DFT results

HSE06 run on bixbyite yttria, Zn_Y, charge +1, spin 1, on the Y site with 6 O at a mean 2.28 Å, about C2 symmetry, nucleus: Y with 6 O at 2.23 to 2.36 Å, 2.36 Å from the atom with the most spin, mean of 2 alike (remark: a lower, rearranged state exists; the isotropic part lacks core polarization) finished: yttrium-89 principal hyperfine coupling closest to zero = 2.31 MHz, intermediate-magnitude principal value of the ⁸⁹Y hyperfine tensor = 2.46 MHz, ⁸⁹Y principal hyperfine coupling constant (largest in magnitude) = 2.79 MHz